First-principles data

As$_2$Nb (C2/m), As-site Co (8-fold site), substitution level 1/24 by TM → calculated highest occupied to lowest unoccupied eigenvalue gap 0.000 eV
As$_3$In$_8$P$_2$Sb$_3$ (Cm), In-site Zn (site 1 of 8), substitution level 1/24 by r2SCANh → calculated highest occupied to lowest unoccupied eigenvalue gap 0.000 eV
ordered Hg$_{0.6}$Zn$_{0.4}$Te (Cm), Zn-site Ga, substitution level 1/6 by DFT (r2SCAN) → calculated highest occupied to lowest unoccupied eigenvalue gap 0.000 eV
Bi$_2$OS$_2$ (P4/nmm), S-site C (4-fold site), 12.5% C-doped by DSH → calculated highest occupied to lowest unoccupied eigenvalue gap 0.000 eV
Ga$_4$In$_2$P$_3$Sb$_3$ (P3m1) by HISS → calculated highest occupied to lowest unoccupied eigenvalue gap 0.000 eV
CdIn$_7$Se$_8$ (Pm), pair arrangement: intermediate by rVV10 → calculated highest occupied to lowest unoccupied eigenvalue gap 0.000 eV
AlGeP (P3m1), Ge-site Pb (next to 1 Al and 3 Ge), substitution level 1/8 by DFT-LDA → calculated highest occupied to lowest unoccupied eigenvalue gap 0.143 eV
O$_{12}$Sc$_6$W (R$\bar{3}$), Sc-site Na, 16.7% Na-doped by DD-r2SCANH → calculated highest occupied to lowest unoccupied eigenvalue gap 2.485 eV, total spin moment per cell 2 μB, highest spin moment of any atom 0.675 μB